According to SCAN+rVV10, orthorhombic GaSCl (space group Amm2, No. 38) (+1.5% biaxial strain parallel to (001), zero out-of-plane strain) has an electron effective mass of 0.31 m_e.

At the GGA-PBEsol level, AlGaN2 (space group P3m1) shows an electron effective mass of 0.23 m_e.

According to HSE, monoclinic LiBi$_{4}$Nb$_{3}$O$_{14}$ (space group C2/c, No. 15) (+1.5% shear, axes [001] and [010]) has an electron effective mass of 1.19 m_e.

According to r²SCAN, orthorhombic ordered Ga$_{0.25}$Al$_{0.75}$P$_{0.5}$Sb$_{0.5}$ (space group Amm2, No. 38) (-2% [001] uniaxial strain) has an electron effective mass of 0.19 m_e.

According to SCAN, hexagonal YAuO$_{2}$ (space group P6$_{3}$/mmc, No. 194) (-1.5% [11-20] uniaxial strain) has an electron effective mass of 0.42 m_e.

According to AM05, monoclinic ordered Rb$_{0.5}$Li$_{1.5}$S (space group C2/m, No. 12) has an electron effective mass of 0.34 m_e.

At the rVV10 level, triclinic C$_{3}$H$_{6}$N$_{10}$O$_{3}$ (space group P1, No. 1) (at 4 GPa) (remark: doubtful) shows an electron effective mass of 4.67 m_e.

At the r²SCAN level, rhombohedral Sr$_{2}$LaTaO$_{6}$ (space group R-3, No. 148) shows an electron effective mass of 0.72 m_e.

According to vdW-DF3-opt1, triclinic C$_{12}$H$_{10}$Br$_{2}$ZnN$_{2}$O$_{4}$ (space group P-1, No. 2) has an electron effective mass of 2.28 m_e.

At the r²SCAN level, tetragonal CuMg$_{2}$GaTe$_{4}$ (space group I-42m, No. 121) (remark: doubtful) shows an electron effective mass of 0.25 m_e.

According to r²SCAN, monoclinic SrAg$_{2}$Te$_{2}$ (space group C2/c, No. 15) has an electron effective mass of 0.23 m_e.

At the r²SCAN level, cubic ordered Ba$_{0.25}$Sr$_{0.75}$O (space group Pm-3m, No. 221) shows an electron effective mass of 0.51 m_e.

At the r²SCAN level, Tl2NaSbO4 (space group I-4) (remark: doubtful: it relaxed to a cell whose proportions differ from the given one's by over 8%) shows an electron effective mass of 0.72 m_e.

At the r²SCAN level, monoclinic Ba$_{2}$CN$_{2}$Cl$_{2}$ (space group C2/m, No. 12) shows an electron effective mass of 0.49 m_e.

At the vdW-DF-cx level, monoclinic ordered Cs$_{0.5}$K$_{0.5}$IO$_{3}$ (space group Pm, No. 6) (under biaxial strain of +0.75% in the (001) plane) shows an electron effective mass of 0.63 m_e.

At the GGA-PBEsol level, Y3Ta2N5O2 (space group I4/mmm) (at 5 GPa) (remark: doubtful: the gap is so narrow that the bands may be inverted) shows an electron effective mass of 0.10 m_e.

According to MS2, monoclinic C$_{4}$H$_{3}$Cl$_{2}$NS (space group P2$_{1}$/c, No. 14) (at 1.5 GPa) has an electron effective mass of 1.61 m_e.

At the PBEsol+D3 level, rhombohedral SrAsH (space group R3m, No. 160) (under biaxial strain of +1.5% in the (0001) plane) shows an electron effective mass of 0.36 m_e.

At the r²SCAN+D4 level, monoclinic C$_{8}$H$_{6}$Te$_{2}$ (space group P2$_{1}$/c, No. 14) (remark: doubtful: the result may have an error that comes from the set-up or the analysis) shows an electron effective mass of 3.60 m_e.

At the r²SCAN level, GaAl4P2As3 (space group R3m) (+3.6% shear strain between [11-20] and [0001]) shows an electron effective mass of 0.35 m_e.

According to GGA-PBEsol, Fr3CuAg2P2 (space group C2/m) has an electron effective mass of 0.28 m_e.

According to LMBJ, rhombohedral Al$_{6}$Si$_{5}$ (space group R-3c, No. 167) (lattice fixed to that of Al$_{6}$Ge$_{5}$) has an electron effective mass of 0.28 m_e.

According to r²SCAN, monoclinic Cs$_{2}$Rb$_{2}$AgAuP$_{2}$ (space group C2, No. 5) (+2.4% shear, axes [010] and [100]) has an electron effective mass of 0.47 m_e.

At the r²SCAN+D3(BJ) level, trigonal ordered Ga$_{0.75}$Al$_{0.25}$P$_{0.25}$As$_{0.75}$ (space group P3m1, No. 156) (under biaxial strain of +2% in the (10-10) plane) shows an electron effective mass of 0.08 m_e.